DFT results

At the DFT-r2SCAN level, cubic MgZr3N4 (Pm-3m, #221) shows an incompressibility of 245 GPa.
At the DFT-r2SCAN level, a cubic WMo2Re(211) slab (Fm-3m, #225) shows an electron work function of 4.30 eV.